According to transition-state theory on HSE06-D3(BJ)//r2SCAN+rVV10, the reaction [C5H7O2]* + Mo(NMe2)4 → NMe2* + [C5H7O2]Mo(NMe2)3* (Mo(NMe2)4 = tetrakis(dimethylamido)molybdenum) at a full inhibitor layer of acetylacetone (enol) (bound by Hacac + OH* → C5H7O2* + H2O; 3.6 per nm²) on amorphous Al2O3 with 7.2 OH per nm² (1.11 nm² cell, gas at 10 Pa) (remark: not checked against measurements; from a constrained structure, not a true saddle; one patch of a glass that a learned potential made; the slab has a lower form; the top may be a constrained point on the way into the layer; with estimated vibrations) has a decadic logarithm of the rate coefficient in s⁻¹ for reaction out of the adsorbed state at 250 °C of -18.2. At the transition-state theory on r2SCAN+rVV10 level, the reaction RuO4 → RuO3* + O* (with further changes of bonds) on bare CoSi2(111), ending in a Si-Co-Si trilayer (1.10 nm² cell, gas at 10 Pa) (remark: this method missed its lab check on sticking probabilities; a higher saddle may lie on the way; a structure isn't fully relaxed; other bonds change too) shows a log10(r_net / s⁻¹) per site at 150 °C, competing reactions neglected of 4.3, a log10(r_net / s⁻¹) per site at 250 °C, competing reactions neglected of 4.3, a log10(r_net / s⁻¹) per site at 350 °C, competing reactions neglected of 4.2 and a log10(r_net / s⁻¹) per site at 450 °C, competing reactions neglected of 4.2.